| Crystal | Method | Remark | Transition-state Ir–C bond length for the bond being broken [Å] | C–H distance in the transition state, forming bond [Å] | TS imaginary mode frequency with a frozen slab (absolute value) [cm-1] | net Bader charge of the adsorbate at the transition state [e] | ZPE correction to Ea,fwd [eV] |
|---|---|---|---|---|---|---|---|
| reaction Ir(CH2CHCHCH2)(Cp)* + H* → Ir(CH2CHCHCH2)* + CpH* on Ir(211) | rev-vdW-DF2 | the barrier may be far too high, as the path may not begin at the reactant's lowest pose; DFT didn't follow the whole path | 2.13 | 3.59 | 91 | -0.11 | -0.03 |